Formula & Symmetry & Method & Result \\
\hline
BiSbCl$_{4}$ & #1 & r²SCAN+rVV10 & energy of formation -0.94 eV/atom \\
NaTl3Se4 & Cccm & r²SCAN+rVV10 & density 7.35 g/cm³; energy above competing phases 12 meV/atom; cohesive energy 2.89 eV/atom \\
SnIr$_{2}$Se$_{3}$ & #6 & r²SCAN+rVV10 & net moment 0.00 μB/atom \\
LiSnP & #160 & r2SCAN meta-GGA & net moment 0.00 μB/atom \\